- solid Cr(CH2tBu)4 (CH2tBu has SMILES CC(C)(C)[CH2-]), molecular crystal, space group Pbca, 8 formula units per primitive cell, an ordered model of a disordered crystal: rev-vdW-DF2 mean Cr-C bond length 1.999 Å, shortest intermolecular H-H contact 2.19 Å, shortest intermolecular C-H contact 2.94 Å, shortest intermolecular C-C contact 3.73 Å